Simulation summary

amorphous InGaZnO_x (In/Ga/Zn molar ratio 3/1/1), O atom (bonded to 1 In, 1 Ga and 1 Zn; 1.50 Å from the defect) at interstitial H (charge -1; as a hydroxyl; nearest metals Zn at 2.5 Å, Ga at 2.5 Å, Zn at 2.5 Å, In at 2.6 Å and In at 2.8 Å) by r2SCAN (remark: not checked against measurements; a learned potential made the glass; it may ionize in a larger cell; metals trap two of the electrons, and in HSE06 such forms are almost never as stable as charge +1; includes a lasting rearrangement of the glass; without the cell's charged background, about 0.2 eV higher per unit of positive charge; with the core hole its sign may differ) => initial-state O 1s core-level binding energy shift relative to the O average in the defect-free film -0.20 eV, O 1s BE shift (initial state only, same atom, defective minus pristine) 0.20 eV
gaseous SiCl3I⁻, doublet, anion of: trichloroiodosilane by ωB97X-D3(BJ) => highest Hirshfeld spin population among the chlorine atoms 0.15, net Hirshfeld spin population at the I site 0.34
α-cristobalite SiO₂(101) slab terminated by 4.9 single Si–OH groups per nm² of surface, etch step (*O)3Si(NH2) + H2O(g) → (*O)3Si(OH) + NH3(g) (H2O replacing NH2), in-plane cell area of 1.63 nm² by RPBE//r2SCAN+rVV10 (remark: not checked against measurements) => adsorption energy E_ads before reaction (negative = exothermic) -0.43 eV, ΔE (separated reactants → separated products) -0.40 eV, net energy change from separated reactants to separated products at the best site located -0.41 eV, energy change on forming the adsorbed products from the separated reactants -0.38 eV, energy required to desorb the volatile reaction product -0.02 eV
h-BN, vacancy-hydrogen pair (V_{B}–Hᵢ), at the measured lattice, charge 0, spin 1, about C2v symmetry, nucleus: B with 3 N at 1.40 to 1.45 Å, 1.4 Å from the atom with the most spin, mean of 2 alike, the higher in isotropic coupling's size of 2 such by DD-PBE0 on HSE06 geometries => isotropic hyperfine parameter a for ¹¹B -7.21 MHz, axial part b of the boron-11 hyperfine tensor (where A∥ = a + 2b) 3.46 MHz, ¹¹B quadrupolar coupling constant CQ 3.49 MHz, site spin magnetisation (Voronoi-cell integration) 0.006 electrons
wurtzite AlN (P63mc), Zr on Al's site next to interstitial H, in its lowest form at each charge by r2SCAN (remark: not checked against measurements) => lowest principal value of the force dipole tensor at defect charge q = 0 (positive when it dilates the crystal) 13.7 eV, P2 (q = 0), elastic dipole tensor eigenvalue with P1 ≤ P2 ≤ P3 (positive for expansion) 13.9 eV, highest principal component of the elastic dipole tensor, P_max (charge state 0, positive for expansion of the host) 18.2 eV
surface reaction SiF₂_ads → SiF_ads + F_ads on NiSi(111), Ni/Si termination by harmonic transition-state theory on optB88-vdW//rev-vdW-DF2 (remark: the same calculation in rev-vdW-DF2 missed its lab check on barriers; the surface itself rearranges; no saddle, as the path falls straight to the products) => log10 of the forward rate constant in s⁻¹ at 200 °C 7.3, log10 of the forward rate constant in s⁻¹ at 300 °C 8.2, log10 of the forward rate constant in s⁻¹ at 400 °C 8.8, log10 of the backward rate constant in site⁻¹ s⁻¹ at 300 °C and unit coverages 3.6, base-10 logarithm of the reactive sticking coefficient at 300 °C 0.0
Y,F-codoped polar orthorhombic ZrO₂ (Pca2₁) with Y on 3.12% of cation sites and F on 1.56% of anion sites, σ = 0, Zr₃₁YO₆₃F SQS (one configuration), monodomain, direction 1 = longest axis, direction 3 = +P defined from the fluorite structure by r2SCAN+rVV10 (remark: not checked against measurements) => second-order elastic constant C44 87 GPa, second-order elastic constant C55 88 GPa, second-order elastic constant C66 123 GPa
amorphous InGaZnO_x (In/Ga/Zn molar ratio 1/3/6), O atom (bonded to 2 In, 1 Ga and 1 Zn at 1.85 to 2.32 Å), melt-quench model no. 1, without defects by r2SCAN with semicore states (remark: such values missed their lab check; a learned potential made the glass) => NQCC C_Q for ¹⁷O 2.26 MHz